Simulation summary

crystal, system, method, remark, result
molecule of O2 occupying an interstice of a low-density amorphous InGaZnO4 network (mass density 4.75 g/cm³), void-adjacent site whose q = 0 configuration is triplet O2 with neither O metal-bound, DD-PBE0, "a learned potential made the glass; not checked against measurements, and a related check on crystals missed; one site in one model", (0/2-) transition level below the conduction band 1.10 eV; (0/-) acceptor level below the conduction band 1.54 eV; (-/2-) double acceptor level below the conduction band 0.66 eV
N on O's site in amorphous In-Ga oxide (In:Ga = 2:1), "at an O site originally bonded to Ga at 1.83 Å, In at 2.11 Å, In at 2.19 Å", DD-PBE0, "a learned potential made the glass; not checked against measurements, and a related check on crystals missed; a single hole may be bound too weakly; one site in one model", (+/0) donor level below the conduction band 1.27 eV; (0/-) acceptor level below the conduction band 0.68 eV; (+/0) donor level above the valence band 2.03 eV; (0/-) acceptor level above the valence band 2.62 eV
F occupying the oxygen site in amorphous 1:2:1 In-Ga-Zn oxide, "at an O site originally bonded to Ga at 1.83 Å, Zn at 1.91 Å, Ga at 1.97 Å", HISS, "a learned potential made the glass; not checked against measurements; one site in one model; may include the glass's own relaxation; the ion has left its site, so it's more like an interstitial near a neutral vacancy", (+/-) transition level below the conduction band -0.18 eV
O-site F in amorphous In-Zn mixed oxide ([In]:[Zn] = 2:1), "at an O site with original In–O bond lengths of 2.13, 2.17, 2.18 and 2.24 Å", HSE06 (relaxed in HSE06), a learned potential made the glass; not checked against measurements; one site in one model; includes a lasting rearrangement of the glass; the glass itself moved as HSE06 relaxed it, (+/-) transition level below the conduction band -1.47 eV
Cl occupying the oxygen site in amorphous 4:2:3 In-Ga-Zn oxide, host O site with Ga/Zn/Zn/In neighbours originally at 1.82/1.97/2.02/2.26 Å, HISS, a learned potential made the glass; not checked against measurements; one site in one model; includes a lasting rearrangement of the glass, (+/-) transition level below the conduction band -0.58 eV
N on O's site in amorphous In-Ga oxide (In:Ga = 1:5), "at an O site originally bonded to Ga at 1.87 Å, Ga at 1.91 Å, Ga at 1.92 Å", r2SCAN meta-GGA, "a learned potential made the glass; not checked against measurements, and a related check on crystals missed; a single hole may be bound too weakly; one site in one model", (+/0) donor level below the conduction band 0.64 eV; (0/-) acceptor level below the conduction band 0.34 eV; (+/0) donor level above the valence band 1.43 eV; (0/-) acceptor level above the valence band 1.73 eV